MgInGa4Se8 (F-43m) by DFT-HSE06 -> formation energy from the elements -0.62 eV/atom